{"compound": "PdHf7Zr8O32", "space_group": "P1", "method": "HSE06 hybrid DFT", "calculated band gap [eV]": 3.16}
{"compound": "CsGaP", "space_group": "P2_1/c", "method": "HSE06 hybrid DFT", "calculated band gap [eV]": 1.22}
{"compound": "Ag2MgSiS4", "space_group": "I-42m", "method": "HSE06 hybrid DFT", "calculated band gap [eV]": 2.67}
{"compound": "Mg3Bi2O", "space_group": "Cmcm", "method": "r2SCAN+rVV10", "calculated band gap [eV]": 0.00}
{"compound": "tin dioxide", "space_group": "P-3m1", "method": "HSE06 hybrid DFT", "calculated band gap [eV]": 3.81, "observed": "SnO2 (rutile, P42/mnm): band gap 3.7 eV"}
{"compound": "delafossite YCuO2", "space_group": "R-3m", "method": "HSE06 hybrid DFT", "calculated band gap [eV]": 3.93, "observed": "YCuO2 (phase not stated): optical gap 3.5 eV"}
{"compound": "monoclinic Y2MoO6", "method": "r2SCAN meta-GGA", "calculated band gap [eV]": 2.39}
{"compound": "LiIn7Si4F24", "space_group": "P-43m", "method": "PBE0", "calculated band gap [eV]": 5.22}
{"compound": "Co3Ni5", "space_group": "Cmmm", "method": "r2SCAN meta-GGA", "calculated band gap [eV]": 0.00}
{"compound": "layered lithium niobite", "method": "evGW0", "calculated band gap [eV]": 2.54}
{"compound": "lithium calcium silicate", "space_group": "I-42m", "method": "GW (G₀W₀@r2SCAN)", "calculated band gap [eV]": 8.62}
{"compound": "Mg40Zn7SnN32", "space_group": "Imm2", "method": "r2SCANh", "calculated band gap [eV]": 0.84}
{"compound": "LuZrCN", "space_group": "P4/mmm", "method": "HSE06 hybrid DFT", "calculated band gap [eV]": 0.00}
{"compound": "CsBSe3", "space_group": "P21/c", "method": "HSE06 with spin-orbit coupling", "calculated band gap [eV]": 2.63}
{"compound": "kesterite Cu2BeSnSe4", "method": "HSE06 hybrid DFT", "calculated band gap [eV]": 1.23}
{"compound": "Sc2AlH2", "space_group": "P-3m1", "method": "r2SCAN meta-GGA", "calculated band gap [eV]": 0.00}
{"compound": "beta-Ge3N4", "space_group": "P63/m", "method": "DD-r2SCANH with spin-orbit coupling", "calculated band gap [eV]": 4.40}
{"compound": "Ba2Y2Zn8O13", "space_group": "Cm", "method": "HSE06 hybrid DFT", "calculated band gap [eV]": 3.21}
{"compound": "K2SrP4O12", "space_group": "I-4", "method": "HSE06 hybrid DFT", "calculated band gap [eV]": 7.64}
{"compound": "Ca7CdNb16O32", "space_group": "Cm", "method": "DD-r2SCANH with spin-orbit coupling", "calculated band gap [eV]": 1.76}
{"compound": "NaCaLuF6", "space_group": "P3", "method": "HSE06 hybrid DFT", "calculated band gap [eV]": 9.82}
{"compound": "beta-strontium orthosilicate", "method": "DD-RSH-CAM with spin-orbit coupling", "calculated band gap [eV]": 8.30}
{"compound": "AgPS3", "space_group": "C2/m", "method": "DD-r2SCANH with spin-orbit coupling", "calculated band gap [eV]": 2.62}
{"compound": "Ca7HgGe16O40", "space_group": "P1", "method": "HSE06 hybrid DFT", "calculated band gap [eV]": 4.21}